{"compound": "a-InGaZnO (In:Ga:Zn = 3:1:2)", "system": "O atom (neighbours In at 2.03 Å (which has 5 O), In at 2.05 Å (6 O), In at 2.08 Å (6 O)), quenched sample no. 3, free of defects", "method": "LAK ΔSCF on r2SCAN geometries", "remark": "not checked against measurements; a learned potential made the glass", "core-level O 1s binding-energy shift (relative to its element's mean in the defect-free film) [eV]": -0.17}
{"compound": "a-InGaZnO (In:Ga:Zn = 1:2:1)", "system": "H atom (neighbours Ga at 1.66 Å (which has 4 O), Zn at 1.92 Å (3 O), In at 2.40 Å (5 O); nearest O at 2.58 and 2.60 Å) at an O vacancy holding two H (charge 0; as two H on metals; the missing O was bonded to 1 In, 2 Ga and 1 Zn; nearest metals Zn at 1.9 Å, Ga at 2.0 Å, In at 2.2 Å, Ga at 3.0 Å and Ga at 3.2 Å)", "method": "DFT-r2SCAN", "remark": "such values missed their lab check, which had only other elements; a learned potential made the glass; includes a lasting rearrangement of the glass", "quadrupole coupling C_Q of ²H [MHz]": 0.056, "field-gradient asymmetry η": 0.41}